When barium thorium telluride (BaThTe₄) [C2/m, #12] is calculated with r²SCAN+rVV10, the shear modulus G is 23 GPa and the Young's modulus (Y) is 57 GPa.

We ran r2SCAN on scandium bismuth sulfide (Sc₂BiS) [Pnma, #62] and found that its B0 is 77 GPa.